Calculations on a (100)-oriented CsK4H5 surface in #12 (t_film = 11.7 Å) with HSEsol yield a calculated smallest valence-to-conduction band gap at the same k-point of 3.555 eV.
Calculations on Co-site Sn (Sn_Co) in AgCoF4 in #65 (substitution level 1/4) with r²SCAN (remark: not the ground state) yield a lattice parameter a of 7.355 angstrom, a lattice constant b of 7.490 angstrom, a c-axis lattice parameter of 3.161 angstrom, an average of the 6 shortest interatomic distances from the doping site of 1.983 angstrom and a volumetric strain based on volume per atom of 5.658 %.
Calculations on Ga8S8Te3Se in #25 with r²SCAN yield a CBM effective mass of 0.46 mₑ.
Calculations on SnZrBr6 in #12 with MACE-MPA-0+D3(BJ) (machine-learned potential) yield a lowest optical-branch frequency at the BZ center (negative for an imaginary mode) of 31.33 cm^-1.
With HSE, we obtain for a neutral Co-on-Mg antisite defect (Co_Mg) in MgCo in #227 (24 atoms/cell) (remark: doubtful: the cells may differ in a second way, such as a distortion that only some of them made, so their differences needn't come from the stated change) a N(E) within ~0.4 eV of E_F of 0.272 states/eV per atom and a spin polarisation in the vicinity of the Fermi level of 0.87 %.
With r²SCAN, we obtain for Ba2SrAu6 in #162 (remark: doubtful: the average over energy may be far from the value at the Fermi level itself, and can even change the other way) a N(E) within ~0.4 eV of E_F of 0.324 states/eV per atom.
Calculations on chalcopyrite cadmium germanium diarsenide with GGA-PBEsol yield a V/N of 25.0 Å³/atom.
With r²SCAN, we obtain for a neutral O interstitial (O_i) in MgNi4O8 in #166 (26 atoms/cell) (remark: doubtful: the moment doesn't fit the electron count, so bands are partly filled on this k-mesh) a net spin magnetization integrated over the cell of 3.783 Bohr magnetons and a largest on-site spin moment of 1.706 Bohr magnetons.
With HISS, we obtain for a (100)-oriented Mg5HfAu6 surface in #12 (t_film = 7.0 Å) a WF of 4.08 eV.
With HSE, we obtain for Ga-site Al (Al_Ga) in LaPdGa in #157 (substitution level 1/9) a substitutional energy of 0.07 eV.
Calculations on the (110) surface of CaYPt2 in Amm2 (10.0 Å film) with r²SCAN+SOC yield a WF of 3.25 eV.
Calculations on Mg4Zn4S3O2SeTe2 in Pmm2 with LAK (remark: doubtful: it includes the strain energy of another functional's geometry) yield an E_f of -1.24 eV per atom.
With HSE12s, we obtain for a (110)-oriented MgLa2Al surface in #225 (t_film = 10.8 Å) (remark: doubtful: it includes the strain energy of another functional's geometry) a surface energy per unit area of 0.89 J/m2.
Calculations on a neutral In interstitial (In_i) in In3Ga3AsSb5 in #8 (36 atoms/cell) with r²SCAN+SOC yield a N(E) within ~0.4 eV of E_F of 0.126 states/eV per atom.
With BEEF-vdW, we obtain for Fe-site Mn (Mn_Fe) in langasite-type Sr3Fe3Si2SbO14 (substitution level 1/6) (remark: not the ground state; doubtful: it includes the strain energy of another functional's geometry) a substitutional energy of -0.89 eV.
With r²SCAN+rVV10, we obtain for a (001)-oriented Hf2Ni3Cu4 surface in #12 (t_film = 6.0 Å) a surface energy per unit area of 2.12 J/m2.
Calculations on a sheet of SrThBr6 in Pmma (1 layer) with r²SCAN+D3(BJ) yield a cleaving energy of 0.23 J/m2.
Calculations on Bi-site As (As_Bi) in Sc4BiS2 in #11 (substitution level 1/4) with GGA-PBEsol yield a substitutional energy of -1.08 eV.
With r²SCAN+SOC, we obtain for a (110)-oriented La2IrPd surface in #225 (t_film = 7.6 Å) (remark: doubtful) a N(E) within ~0.2 eV of E_F of 0.591 states/eV per atom.
Calculations on BiAlTe3 in #11 with HSE yield a lattice parameter a of 8.348 angstrom, a lattice constant b of 4.174 angstrom, a c-axis lattice parameter of 10.93 angstrom, a density ρ of 5.397 g/cm^3, an average nearest-neighbour interatomic distance of 2.759 angstrom and an angle β between the conventional lattice vectors a and c of 91.75 degrees.
Calculations on Cl substituting for Te (site 2 of 2) in Ga8Te2Se5S in P1 (1 in 4) with r²SCAN+D3(BJ) yield a substitutional energy of -0.04 eV.
With GGA-PBEsol, we obtain for GeSi6C in #160 a V/N of 18.0 Å³/atom.
Calculations on a neutral P vacancy defect (Vac_P) (4-fold site) in Sr2ScPd7P3 in #119 (vs. pure elements, 26 atoms/cell) with r²SCAN+SOC (remark: doubtful: it includes the strain energy of another functional's geometry) yield a formation energy E_f of 3.03 eV.
Calculations on a (100)-oriented Co2PdNi surface in #119 (t_film = 3.6 Å) with r²SCAN yield a net magnetic moment μ of 1.27 μ_B/atom.